Computed values

Compound; Space group; Method; Result; experimental value
Rb2YAcO4; P2/m, No. 10; HSE06; "computed smallest direct band-gap energy E_g,dir 4.25 eV; computed band gap including spin-orbit coupling 3.94 eV; computed SOC-corrected minimum direct gap 4.04 eV"; -
CeCoCr2O8; Cm; HSE06; computed smallest direct band-gap energy E_g,dir 1.84 eV; -
high-temperature clinoenstatite (MgSiO3); C2/c, No. 15; GW (G0W0@r2SCAN); "computed smallest direct band-gap energy E_g,dir 8.42 eV; Z(VBM) 0.81; quasiparticle weight at the conduction band minimum 0.87"; MgSiO3 (enstatite, Pbca): band gap 8.8 eV (300 K, normal-incidence specular reflectance)
BaZn2Ti2O7; Imm2, No. 44; r²SCAN; computed smallest direct band-gap energy E_g,dir 3.47 eV; -
FrNa2SbS4; I-42m, No. 121; HSE06; "computed smallest direct band-gap energy E_g,dir 3.51 eV; computed band gap including spin-orbit coupling 3.36 eV; computed SOC-corrected minimum direct gap 3.36 eV"; -
AmOI; P4/nmm, No. 129; HSE06; computed smallest direct band-gap energy E_g,dir 2.15 eV; -
TiP2Se6; Fdd2, No. 43; HSE06; "computed smallest direct band-gap energy E_g,dir 1.95 eV; computed band gap including spin-orbit coupling 1.91 eV"; -
LiSrGdTe3; Cmcm, No. 63; HSE06; "computed smallest direct band-gap energy E_g,dir 1.78 eV; computed band gap including spin-orbit coupling 1.35 eV"; -
monoclinic EuI2; -; HSE06; "computed smallest direct band-gap energy E_g,dir 3.52 eV; computed band gap including spin-orbit coupling 3.18 eV"; -
Np(OH)2Cl; P2_1/m, No. 11; HSE06; computed smallest direct band-gap energy E_g,dir 3.67 eV; -
K2(H2O2)(C2O4); C2/c, No. 15; HSE06; "computed smallest direct band-gap energy E_g,dir 5.41 eV; computed band gap including spin-orbit coupling 5.38 eV"; -
NiSc2TiO6; R3, No. 146; HSE06; computed smallest direct band-gap energy E_g,dir 4.66 eV; -
K4OsO6; R-3c, No. 167; HSE06; "computed smallest direct band-gap energy E_g,dir 2.81 eV; computed band gap including spin-orbit coupling 2.62 eV; computed SOC-corrected minimum direct gap 2.66 eV"; -
NaAgHfCl6; P-31c, No. 163; HSE06; "computed smallest direct band-gap energy E_g,dir 4.51 eV; computed band gap including spin-orbit coupling 4.39 eV; computed SOC-corrected minimum direct gap 4.45 eV"; -
NaFeTi3O8; Cm; HSE06; computed smallest direct band-gap energy E_g,dir 3.94 eV; -
Tl2ScGaCl6; R-3, No. 148; HSE06; "computed smallest direct band-gap energy E_g,dir 3.64 eV; computed band gap including spin-orbit coupling 3.46 eV; computed SOC-corrected minimum direct gap 3.52 eV"; -
K2Fe2O(BO3)2; P321, No. 150; HSE06; computed smallest direct band-gap energy E_g,dir 4.53 eV; -
Ni(H2PO2)2·6H2O; C2/c; HSE06; computed smallest direct band-gap energy E_g,dir 6.28 eV; -
K2BiWO4(PO4); Ibca, No. 73; HSE06; "computed smallest direct band-gap energy E_g,dir 5.47 eV; computed band gap including spin-orbit coupling 4.73 eV; computed SOC-corrected minimum direct gap 4.81 eV"; -
KMo2S4; P2, No. 3; HSE06; "computed smallest direct band-gap energy E_g,dir 1.14 eV; computed band gap including spin-orbit coupling 0.70 eV"; -
CoSnF6·6H2O; P-1; HSE06; "computed smallest direct band-gap energy E_g,dir 4.23 eV; computed band gap including spin-orbit coupling 4.16 eV"; -
FrCuPaSe3; Cmcm; HSE06; computed smallest direct band-gap energy E_g,dir 2.30 eV; -
δ-Mg(BH4)2; -; r²SCAN; computed smallest direct band-gap energy E_g,dir 5.86 eV; -
Li2BeGeO4; I-4, No. 82; HSE06; "computed smallest direct band-gap energy E_g,dir 6.53 eV; computed band gap including spin-orbit coupling 6.53 eV"; -
Sr4Zr3O10; Pbca, No. 61; HSE06; "computed smallest direct band-gap energy E_g,dir 5.36 eV; computed band gap including spin-orbit coupling 5.29 eV"; -
CaLu2O4; Cmcm, No. 63; HSE06; "computed smallest direct band-gap energy E_g,dir 4.97 eV; computed band gap including spin-orbit coupling 4.73 eV; computed SOC-corrected minimum direct gap 4.95 eV"; -
InV3O9; C2/c, No. 15; HSE06; "computed smallest direct band-gap energy E_g,dir 4.25 eV; computed band gap including spin-orbit coupling 4.20 eV"; -
Sr3CoNbO7; Aea2, No. 41; HSE06; computed smallest direct band-gap energy E_g,dir 2.41 eV; -
RbNaMgBr4; P2_1/m, No. 11; HSE06; "computed smallest direct band-gap energy E_g,dir 5.24 eV; computed band gap including spin-orbit coupling 5.16 eV"; -
UOIBr2; C2/m; HSE06; computed smallest direct band-gap energy E_g,dir 1.62 eV; -
NH4BPO4F; P2_13, No. 198; r²SCAN; computed smallest direct band-gap energy E_g,dir 6.66 eV; -
C12H28B10Si2; C2/m, No. 12; HSE06; "computed smallest direct band-gap energy E_g,dir 5.41 eV; computed band gap including spin-orbit coupling 5.41 eV"; -